Simulation summary

Q: What does r2SCAN on HSE06 geometries give for Ir at the Al position in sapphire (Al$_2$O$_3$) (charge -3, spin 1/2, about C1 symmetry, nucleus: O with 4 Al at 1.84 to 2.02 Å, 2.76 Å from the atom with the most spin) (remark: this charge is never the stable one; in a test radical the isotropic part was over 25% off the all-electron value)?
A: The ¹⁷O hyperfine coupling (A$_{xx}$ + A$_{yy}$ + A$_{zz}$)/3 is -81.5 MHz and the axial component of the ¹⁷O hyperfine tensor, (A∥ − A$_{iso}$)/2 is -9.67 MHz.

Task: estimate the r2SCAN on HSE06 geometries result for F on O's site next to In on Hf's site in monoclinic HfO2 in P21/c (charge -1, spin 1/2, on the O site with 3 Hf at a mean 2.08 Å, about C1 symmetry, nucleus: O with 3 Hf at 2.07 to 2.19 Å and 1 In at 2.41 Å, 2.41 Å from the atom with the most spin) (remark: this charge is never the stable one; in a test radical the isotropic part was over 25% off the all-electron value).
Answer: ¹⁷O hyperfine coupling (A$_{xx}$ + A$_{yy}$ + A$_{zz}$)/3 -71.1 MHz and axial component of the ¹⁷O hyperfine tensor, (A∥ − A$_{iso}$)/2 -2.98 MHz

Task: estimate the PBEsol on HSE06 geometries result for As at the Ga position in beta-Ga$_2$O$_3$ (charge +1, spin 1/2, on the Ga site with 4 O at a mean 1.84 Å, about Cs symmetry, nucleus: O with 1 As at 1.77 Å and 2 Ga at 1.90 to 2.11 Å, 1.77 Å from the atom with the most spin, mean of 2 alike) (remark: this charge is never the stable one).
Answer: ¹⁷O hyperfine coupling (A$_{xx}$ + A$_{yy}$ + A$_{zz}$)/3 -55.1 MHz, axial component of the ¹⁷O hyperfine tensor, (A∥ − A$_{iso}$)/2 -9.27 MHz, eQV_zz/h at the ¹⁷O nucleus 7.68 MHz and net spin within the atom's Voronoi cell 0.057 electrons

Q: What does HSE06 give for Co at the Zr position in baddeleyite (ZrO$_2$) (charge +1, spin 2, about C1 symmetry, nucleus: O with 1 Co at 1.94 Å and 3 Zr at 2.23 to 2.35 Å, 1.94 Å from the atom with the most spin) (remark: a lower, rearranged state exists; the ground state is unsure)?
A: The ¹⁷O hyperfine coupling (A$_{xx}$ + A$_{yy}$ + A$_{zz}$)/3 is -3.77 MHz, the axial component of the ¹⁷O hyperfine tensor, (A∥ − A$_{iso}$)/2 is 1.82 MHz, the eQV_zz/h at the ¹⁷O nucleus is -4.78 MHz, the EFG asymmetry parameter η is 0.18, the net spin within the atom's Voronoi cell is 0.017 electrons and the l = 0 projected spin population in the atom's PAW sphere is 0.002 electrons.